DFT results

Calculations on CaSnSe2 (P4/mmm) with DFT-r2SCAN yield a V/N of 27 Å³/atom.

With PBEsol+DMFT, we obtain for tetragonal Cu4SO3 (I-42m) a largest screened d-shell local moment in the paramagnetic phase of 0.054 μ_B, a largest instantaneous d-shell magnetic moment of 0.592 μ_B and a QP mass enhancement of 1.084.

With DFT-r2SCAN, we obtain for Nb2WTiSi4 (Pmm2) a near-Fermi-level density of states (DOS, window half-width ≈ 0.2 eV) of 0.443 states/eV per atom.

With BLYP, we obtain for W2IrNiCu2Al2 (P-4m2) a near-Fermi-level density of states (DOS, window half-width ≈ 0.2 eV) of 0.790 states/eV per atom.

Calculations on rhombohedral BaRhAl2 (R-3m) with DFT-PBEsol yield a bulk elastic modulus of 61 GPa.

With DFT-r2SCAN, we obtain for tetragonal InAl4N2As3 (I-4m2) a heat of formation of -0.6 eV per atom.

With DFT-r2SCAN, we obtain for trigonal Ga5AlSb4As2 (P3m1) a heat of formation of -0.2 eV per atom.

With DFT (LDA), we obtain for MnIr2 (Cmmm) a near-Fermi-level density of states (DOS, window half-width ≈ 0.2 eV) of 1.126 states/eV per atom, a spin polarization near EF of -5.14 % and a maximum local spin moment of 0.537 μ_B.